Calculated properties

With DFT-HSE06, we obtain for Co$_{4}$SiGe in Pmn2$_{1}$, No. 31 (remark: doubtful: it includes the strain energy of another functional's geometry) a mixing energy relative to Co$_{2}$Si and Co$_{2}$Ge in the Pnma structure of 30.13 meV per atom.